According to HSE, Sr_Hf-In_Hf in monoclinic HfO2 (remark: shallow levels aren't counted) has a lowest stable charge state of -3 e.